interstitial N at the metastable form of the coincidence interface of IrAl(110) with O-terminated α-quartz SiO2(0001) (one solute per 1.27 nm² of interface, lattice-matched at 10:6 surface cells with a 0° twist, mismatch strain of 1.4% and -0.6% taken up by SiO<sub>2</sub>) was studied in r2SCAN (remark: not checked against measurements; an idealized interface, with no sites tried inside the SiO2; the partner has distorted; the clean interface may be only metastable; the host has moments that may be an artifact; the conductor would break within itself first; the fracture surfaces are metastable; the bare oxygen-rich face may have a lower form), where its surface segregation energy of an interstitial solute from bulk IrAl onto the IrAl fracture surface (< 0 when bound) equals -4.28 eV.

A C<sub>i</sub> center in orthorhombic iridium monosilicide (IrSi) (Pnma, No. 62) (in 1 bar CH<sub>4</sub> + 1 bar H<sub>2</sub>, provided no compound precipitates) was studied in RPBE on rescaled r2SCAN geometries (remark: not checked against measurements), where its log10 of the carbon solubility (atoms per host atom) at 100 °C equals -41.3, its log10 of the carbon solubility (atoms per host atom) at 400 °C equals -20.7 and its log10 of the carbon solubility (atoms per host atom) at 800 °C equals -10.9.

the gas-phase dissociative ionization e⁻ + SiCl3(dmae) → SiCl3 + dmae⁺ (rearranged) + 2 e⁻ (dmae: 2-dimethylaminoethoxo) was studied in ωB97M-V//ωB97X-D3(BJ) (remark: not checked against measurements), where its thermochemical onset at 0 K equals 9.97 eV.

Within rev-vdW-DF2, H_ad on the Si-terminated CoSi<sub>2</sub>(111) slab already carrying 7.2 I adatoms per nm² (slab area 1.12 × 10⁻¹⁴ cm² per cell) is found to have a total net Bader charge summed over the adsorbate atoms of -0.42 e, an adsorption-induced work function shift Δφ of 0.22 eV and a maximum harmonic vibrational wavenumber of the adsorbate of 1503 1/cm.

Within r2SCAN + Landauer transport, the Σ27 (115)[1-10] symmetric tilt grain boundary in rock-salt HfN (remark: this method missed its lab check on pure metals' clean boundaries; may not be converged) is found to have a resistance-area product of 2.20 fΩ m², a mean probability of electron backscattering at the interface of 70.8 % and a Landauer conductance divided by cross-sectional area of 0.3218 ×10¹⁵ S/m².

Within optB88-vdW//r2SCAN+rVV10, the reaction MoCl5 → MoCl5* (between the inhibitors) at a full inhibitor layer of 1-hexene (bound by BuCHCH2 → C6H11* + ½ H2; 3.4 per nm²) on clean (110) facet of W (1.48 nm² of surface per supercell) (remark: not checked against measurements; the adsorbed precursor is ionized, so this holds only at about one per cell; the inhibitors move aside, over an unknown barrier; the top may be a constrained point on the way into the layer) is found to have an activation energy from the adsorbed state of 0.87 eV.

CH<sub>3</sub>OH(a) → CH<sub>3</sub>(a) + OH(a) on bromine-precovered molybdenum (110) at 6.2 Br nm⁻² (slab area 1.12 × 10⁻¹⁴ cm² per cell) was studied in RPBE//rev-vdW-DF2 (remark: a structure isn't fully relaxed), where its activation energy (E<sub>a</sub>) relative to the adsorbed reactant state equals 1.56 eV, its E<sub>TS</sub> − E(separately adsorbed products) equals 2.64 eV, its E<sub>a</sub>,app (from the gas-phase reactant) equals 1.52 eV and its change in transition-state energy from the clean surface, with both energies relative to the gas equals 0.54 eV.

HCOOH on 1 ML H-capped Si(110) (one H atop each top Si) (coverage 0.80 × 10¹⁴ cm⁻², molecular state) was studied in rev-vdW-DF2//r2SCAN+rVV10 (remark: not checked against measurements; at best metastable, as a reacted form is lower in r2SCAN+rVV10), where its adsorption energy, defined as E(adsorbate/surface) − E(surface) − E(free adsorbate) equals -0.19 eV.

N<sub>O</sub>-Si<sub>Hf</sub> in m-hafnium oxide (charge +2, spin 1/2, on the O site with 3 Hf at a mean 2.08 Å, about C1 symmetry, nucleus: Hf with 6 O at 2.04 to 2.24 Å and 1 N at 2.22 Å, 2.22 Å from the atom with the most spin) was studied in PBEsol on HSE06 geometries, where its Voronoi spin population of the atom equals -0.005 electrons.

Within rev-vdW-DF2, the reaction CCCCC* → CCCC* + C* on Al/Ni-terminated NiAl(110) (remark: not checked against measurements) is found to have a Δ<sub>r</sub>E for separately adsorbed species of 0.47 eV.

an isolated Ti⁰–Ga⁰ atom pair (lowest state found, referenced to the free atoms) was studied in scalar-relativistic LDA (remark: not checked against measurements), where its E<sub>int</sub> at R = 0.25 Å equals 7455.3 eV, its E<sub>int</sub> at R = 0.3 Å equals 4819.2 eV, its E<sub>int</sub> at R = 0.35 Å equals 3294.2 eV, its E<sub>int</sub> at R = 0.4 Å equals 2352.7 eV, its E<sub>int</sub> at R = 0.45 Å equals 1665.0 eV and its E<sub>int</sub> at R = 0.5 Å equals 1175.4 eV.

Within PBEsol, a pseudomorphic Au film on Rh(100) (remark: the same calculation in r2SCAN+rVV10 missed its lab check on wetting) is found to have an energy per atom to add ML 1, referenced to strain-free bulk metal (negative if wetting) of -0.51 eV, an energy change per atom on transferring metal from its unstrained bulk to monolayer 2 of 0.05 eV, an energy change per atom on transferring metal from its unstrained bulk to monolayer 3 of 0.08 eV, a Δγ for the first monolayer, bulk-metal reference of -1.14 J m-2, an average energy per atom to desorb the whole first monolayer as free atoms of 4.24 eV and a burial energy per atom of the first monolayer, below the substrate's top layer of 1.09 eV.

Within HSE06-D3(BJ)//r2SCAN+rVV10 with a ωB97M-V cluster correction, the reaction Si-H* + Si2Cl6 → Si-Si(SiCl3)Cl2* + HCl (ligand exchange on a hydrogen-ended surface; SiCl3 = trichlorosilyl) on 4H-SiC(0001), with one H on each top Si atom (simulation box cross-sectional area: 0.98 nm2) (remark: not checked against measurements; on the hexagonally stacked one of this polytype's two terraces) is found to have a reactant E<sub>ad</sub> (negative for exothermic adsorption) of -0.58 eV, an energy of the separated products relative to the separated reactants of 0.91 eV, a reaction energy from isolated reactants to adsorbed products (before desorption) of 0.69 eV and a desorption energy of the gas-phase product of 0.22 eV.

An O vacancy (charge 0; 4.2 Å into the amorphous HfO2 from the interface; nearest its centre are Hf at 2.0 Å, Hf at 2.1 Å and Hf at 2.3 Å) in a stack of HfO<sub>2</sub> on (001) silicon was studied in PBEsol on HSE06 geometries (remark: atoms' shifts narrowly missed their lab check; one small model of the interface), where its defect-induced O 1s core-level binding-energy shift without final-state effects, for an individual atom 3.5 Å from the defect centre equals -0.05 eV, its defect-induced O 1s core-level binding-energy shift without final-state effects, for an individual atom 3.7 Å from the defect centre equals 0.01 eV and its defect-induced O 1s core-level binding-energy shift without final-state effects, for an individual atom 3.9 Å from the defect centre equals 0.07 eV.

Within HSE06 ΔSCF on r2SCAN+rVV10 geometries, a surface Al atom (bonded to 6 O; 0.7 Å below the adsorbate-free surface's top heavy atom) beside the adsorbed product of the step SiMe3Cl → SiMe3* + Cl* on bare (0001) surface of α-Al<sub>2</sub>O<sub>3</sub> (surface coverage 0.73 nm⁻²) (remark: its lab check passed, but had no case like this; the product may have lower forms) is found to have a ΔE<sub>B</sub>(Al 2p3/2) relative to the substrate line of 0.05 eV.

the Rh(111)/w-ZnO(0001)/Rh(111) capacitor in short circuit (8 cation layers thick, fcc Rh strained to match the film, abrupt interfaces, single domain) was studied in r2SCAN+rVV10 (remark: not checked against measurements; carriers spilled into the film in r2SCAN+rVV10, so barriers and fields reflect a pinned band edge, not the interface), where its out-of-plane electric field E<sub>film</sub> (negative if opposed to the polarization P) equals 3.8 MV/cm.

The reaction Zn(CH3)2(g) → ZnCH3* + CH3* (dissociative adsorption; ZnCH3 goes to the P atom and CH3 to the Ga atom) at the two atoms of one dimer (bare Ga and bare P) on bare GaP (001) slab with a mixed-dimer 2×4 reconstruction (slab model with a 2.36 nm² lateral cell) was studied in r2SCAN+rVV10 (remark: not checked against measurements), where its pre-reaction adsorption energy, negative when bound equals -0.58 eV and its energy of reaction, from isolated reactants to product equals -1.43 eV.

An In atom (with a share of the trapped electrons; neighbours O at 2.14, 2.18, 2.30 and 2.32 Å; nearest metal Ga at 2.61 Å; 1.52 Å from the defect) at an O vacancy holding one H (charge -1; as H on metal; the missing O was bonded to 1 In, 1 Ga and 1 Zn; nearest metals In at 1.5 Å, Ga at 1.6 Å, Ga at 2.6 Å, Ga at 3.5 Å and Ga at 3.6 Å) in amorphous InGaZnO4 was studied in LAK ΔSCF on r2SCAN geometries (remark: not checked against measurements; a learned potential made the glass; the structure isn't a minimum in HSE06; metals trap two of the electrons, and in HSE06 such forms are almost never as stable as charge +1; without the cell's charged background, about 0.2 eV higher per unit of positive charge), where its In 3d core-level binding energy shift relative to the In average in the defect-free film equals -0.45 eV.

Within r2SCAN-D4//PBE0-D3(BJ), the gas-phase reaction AlMeCl2(NMe3) → AlMeCl2 + NMe3 (remark: this method missed its lab check) is found to have a bond strength as the dissociation enthalpy at T = 298 K of 153.8 kJ mol⁻¹.

Within r2SCAN+rVV10//rev-vdW-DF2, Sc(acac)3 adsorbed on Al/Sc-terminated Al3Sc(111) precovered with 1.5 acac per nm² (2.03 nm² cell, acac: acetylacetonate) (remark: the same calculation in rev-vdW-DF2 missed its lab check on clean surfaces) is found to have an energy of adsorption (negative = exothermic) of -2.50 eV and a change in adsorption energy relative to the clean surface (positive = weaker binding) of 0.60 eV.

Within r2SCAN+rVV10, polar orthorhombic (Pca21) Hf0.5Zr0.5O2 ((111) film at 0% biaxial strain, one quasi-random Hf16Zr16O64 cell, uniform polarization reversal through the tetragonal structure) is found to have an average volume per cation in the transition-state structure of 33.49 Å³ and a calculated VBM–CBM gap (at the transition state) of 4.9 eV.

Within harmonic transition-state theory on optB88-vdW//rev-vdW-DF2, NH<sub>3</sub>* + O* → NH<sub>2</sub>* + OH* on Ru(0001) (11.8 O/nm² precoverage) (slab area 1.02 × 10⁻¹⁴ cm² per cell) (remark: the same calculation in rev-vdW-DF2 missed its lab check on clean surfaces' barriers) is found to have a base-10 logarithm of the per-site forward rate constant in s⁻¹ at 200 °C and unit coverages of -6.4, a base-10 logarithm of the per-site forward rate constant in s⁻¹ at 300 °C and unit coverages of -3.1, a base-10 logarithm of the per-site forward rate constant in s⁻¹ at 400 °C and unit coverages of -0.7 and a common logarithm of the rate constant of the back reaction in s⁻¹ per site, at 300 °C and unit coverages of 5.2.

Within PBE0-D3(BJ)//ωB97X-D3(BJ), dissociative electron attachment to gas-phase WOCl<sub>4</sub> yielding O⁻ and WCl<sub>4</sub> (remark: not checked against measurements) is found to have a thermochemical onset at 0 K of 4.56 eV.

The band of the bend of NH bonded to C and two Cu (the 2nd highest in wavenumber of 4 such; one mode per cell) at the reacting site after the step aniline → NHPh* + H* (aniline dissociates at a bond to H) on uncovered (111) face of copper (computational cell 0.9 nm² in area) was studied in r2SCAN+rVV10 (remark: such values missed their lab check in r2SCAN+rVV10; the product may have lower forms), where its vibrational frequency in the harmonic approximation equals 575 1/cm and its harmonic frequency with H replaced by D equals 531 1/cm.